DFT results

The (100) surface plane of AlBAs2 in P-4m2, #115 (t_film = 16.4 Å) was studied in r²SCAN+D3(BJ)-ATM, where its surface energy equals 0.97 J m-2. The (11-20) surface of Hf4BiAsP2 in P-6m2 (5.6 Å film) was studied in HISS (remark: doubtful: it includes the strain energy of another functional's geometry), where its surface energy equals 1.63 J m-2. The (010) surface of KTl2Br3 in Immm (9.8 Å film) was studied in PBEsol, where its surface energy equals 0.10 J m-2. Within r²SCAN+rVV10, the (11-20) surface plane of Ni3Ag3Sn2 in R-3m, #166 (t_film = 6.5 Å) (remark: doubtful: it includes the strain energy of another functional's geometry) is found to have a surface energy of 1.33 J m-2. The (010) surface of Sc2Se3 in P21/m (5.7 Å film) was studied in r²SCAN+D3(BJ)-ATM, where its surface energy equals 0.96 J m-2. The (010) surface plane of Ag5Sn in Cmmm, #65 (t_film = 18.1 Å) was studied in MACE-MPA-0 (machine-learned potential), where its surface energy equals 0.91 J m-2. Within BEEF-vdW, the (11-20) surface plane of NbCuSe2 in P63mc, #186 (t_film = 3.5 Å) (remark: doubtful: it includes the strain energy of another functional's geometry) is found to have a surface energy of 0.81 J m-2. Within HSE06, the (110) surface of CaIrP in I41md (11.7 Å film) (remark: doubtful: it includes the strain energy of another functional's geometry) is found to have a surface energy of 1.06 J m-2.